Calculated properties

With r2SCAN+rVV10, we obtain for the reaction [C6H17N2Si]* + Mo(MeCp)(CO)2(NO) → [C6H17N2Si]Mo(MeCp)(CO)(NO)* + CO (Mo(MeCp)(CO)2(NO) = dicarbonyl(methylcyclopentadienyl)(nitrosyl)molybdenum) at a full inhibitor layer of bis(dimethylamino)dimethylsilane (bound by SiMe2(NMe2)2 → SiC6H17N2* + ½ H2; 2.0 per nm²) on bare Mo(110) (1.54 nm² cell) (remark: an unconfirmed saddle) a Bader charge of the reacting N atom at the transition state of -1.37 e, a Bader charge of the reacting Mo atom at the transition state of 1.59 e and a Bader charge of the reacting C atom at the transition state of 0.99 e. Calculations on the reaction N-H* + Hf(MeCp)2Me(OMe) → N-Hf(MeCp)2Me* + MeOH (Hf(MeCp)2Me(OMe) = methoxo(methyl)bis(methylcyclopentadienyl)hafnium) at a full inhibitor layer of acetic acid (bound by AcOH + NH2* → C2H3O2* + NH3; 4.3 per nm²) on a-Si₃N₄ slab terminated by NH₂ (4.3 nm⁻²) and NH (4.3 nm⁻²) (1.16 nm² cell) with r2SCAN+rVV10 (remark: a spectator ligand has slipped on or left its metal; one patch of a glass that a learned potential made; the slab has a lower form) yield a Bader charge of the reacting N atom at the transition state of -2.17 e, a Bader charge of the reacting H atom at the transition state of 0.59 e, a Bader charge of the reacting Hf atom at the transition state of 2.41 e and a Bader charge of the reacting O atom at the transition state of -1.23 e. With r2SCAN+rVV10, we obtain for the reaction [C4H12NSi]* + Mo(CO)6 → [C4H12NSi]Mo(CO)5* + CO at a full inhibitor layer of bis(dimethylamino)dimethylsilane (bound by SiMe2(NMe2)2 + H* → SiC4H12N* + C2H7N; 1.8 per nm²), less one molecule per cell, on amorphous Al2O3 with 7.2 OH per nm² (1.11 nm² cell) (remark: one patch of a glass that a learned potential made; the slab has a lower form) a Bader charge of the reacting N atom at the transition state of -1.43 e, a Bader charge of the reacting Mo atom at the transition state of 1.46 e and a Bader charge of the reacting C atom at the transition state of 1.11 e. Calculations on the reaction Ga(CH3)3(g) + H* → Ga(CH3)2* + CH4(g) (exchange with a surface group; the molecule's C atom bonds to the surface group's H atom, and the rest of the molecule stays on the surface) at a surface N atom on H-covered (000-1) surface of AlN (H on three top atoms in four, 1.00 nm² cell) with r2SCAN+rVV10 yield a Bader charge of the reacting N atom at the transition state of -2.31 e, a Bader charge of the reacting H atom at the transition state of 0.34 e, a Bader charge of the reacting Ga atom at the transition state of 1.42 e and a Bader charge of the reacting C atom at the transition state of -0.39 e. With r2SCAN+rVV10, we obtain for the reaction [C6H5N]H* + HfCl4 → [C6H5N]HfCl3* + HCl at a full inhibitor layer of aniline (bound by aniline → C6H6N* + H*; 1.4 per nm²), less one molecule per cell, on dried amorphous SiO2, with strained, exposed Si and 1.4 free OH per nm² (1.45 nm² cell) (remark: an unconfirmed saddle; one patch of a glass that a learned potential made; the slab has a lower form) a Bader charge of the reacting N atom at the transition state of -1.70 e, a Bader charge of the reacting H atom at the transition state of 0.46 e, a Bader charge of the reacting Hf atom at the transition state of 2.47 e and a Bader charge of the reacting Cl atom at the transition state of -0.72 e. Calculations on the reaction FC6H4NH2 → C6H5FN* + H* (by N-H scission) on bare copper(111) (0.88 nm² cell) with r2SCAN+rVV10 yield a Bader charge of the reacting N atom at the transition state of -1.12 e and a Bader charge of the reacting H atom at the transition state of -0.03 e. With r2SCAN+rVV10, we obtain for the reaction aniline → NHPh* + H* (dissociative adsorption) on clean (0001) surface of Co (0.84 nm² cell) a Bader charge of the reacting N atom at the transition state of -1.11 e and a Bader charge of the reacting H atom at the transition state of -0.02 e. Calculations on the reaction C3H8(g) → CH(CH3)2* + H* (dissociative adsorption; CH(CH3)2 goes to the Ga adatom and H to the N rest atom) at an adatom and the nearest rest atom (bare Ga and bare N) on GaN(000-1)-(2×2)-Ga_ad, clean surface (1.05 nm² cell) with r2SCAN+rVV10 yield a Bader charge of the reacting N atom at the transition state of -1.56 e, a Bader charge of the reacting Ga atom at the transition state of 1.50 e, a Bader charge of the reacting C atom at the transition state of -0.31 e and a Bader charge of the reacting H atom at the transition state of 0.37 e. With r2SCAN+rVV10, we obtain for the reaction SiMe3(NHSiMe3) → hmds* + H* (by N-H scission; SiMe3(NHSiMe3) = hexamethyldisilazane) on bare W(110) (1.13 nm² cell) a Bader charge of the reacting N atom at the transition state of -2.00 e and a Bader charge of the reacting H atom at the transition state of -0.01 e. Calculations on the reaction [C6H6N]* + Ru(C6H6)(chd) → [C6H6N]Ru(C6H6)* + chd (Ru(C6H6)(chd) = (benzene)(1,3-cyclohexadiene)ruthenium) at a full inhibitor layer of aniline (bound by aniline → C6H6N* + ½ H2; 4.5 per nm²), less one molecule per cell, on bare TiN(100) (1.78 nm² cell) with r2SCAN+rVV10 (remark: an unconfirmed saddle; its electronic state is in doubt) yield a Bader charge of the reacting N atom at the transition state of -1.21 e and a Bader charge of the reacting Ru atom at the transition state of 0.80 e.